Calculated properties

La2RuIn [#38], 99Ru Mössbauer spectrum | r2SCAN | Ru isomer shift relative to Ru metal -0.42 mm/s | Ru quadrupole interaction eQV_zz -0.65 mm/s | zz component of the Ru electric-field-gradient tensor in its principal axis system -8.39 ×10²¹ V/m² | (Vxx − Vyy)/Vzz at the Ru site 0.78
BaCrSe2F [#11] | r2SCAN | VB effective density of states at room temperature 1.6e+19 cm⁻³ | energy offset ΔE to the next same-spin valence band 0.30 eV | depth of the opposite-spin valence-band top below the VBM 0.20 eV
Ti3Pd2Cu [#65] | r2SCAN | product of resistivity and electron mean free path along the least favourable axis 10.7 ×10⁻¹⁶ Ω m²
V4CAs2N [#164] | r2SCAN | real permittivity ε′ at 633 nm -1.3 | ε2 at 633 nm 21
NaVF6 [#12] | r2SCAN | density-of-states mass of conduction electrons 31 mₑ | CB effective density of states at room temperature 4.4e+21 cm⁻³ | CB1–CB2 separation 0.00 eV | hole effective mass mh* 10 mₑ | hole density-of-states effective mass 15 mₑ | VB effective density of states at room temperature 1.5e+21 cm⁻³
Sc2Pd4InSn [#166] | r2SCAN | partial DOS of Sc 3d states at EF per eV and Sc atom 0.63 | partial DOS of Pd 4d states at EF per eV and Pd atom 0.24 | partial DOS of In 5s states at EF per eV and In atom 0.044 | partial DOS of In 5p states at EF per eV and In atom 0.67 | partial DOS of Sn 5s states at EF per eV and Sn atom 0.046 | partial DOS of Sn 5p states at EF per eV and Sn atom 0.39
PbHgCl4 [C2/c] | HSE06 | computed electronic band gap 3.85 eV
Sc3Fe8Zn [#160] | r2SCAN | modulus of rigidity 65.8 GPa | modulus of elasticity in tension 167 GPa | Poisson ratio (ν) 0.27 | crystal density 6.30 g/cm3 | inverse volume compressibility 120 GPa | universal elastic anisotropy index 0.25